At the hybrid DFT (HSE06) level, perovskite BiInO$_3$ [Pna2$_1$] shows a calculated least direct gap of 4.31 eV.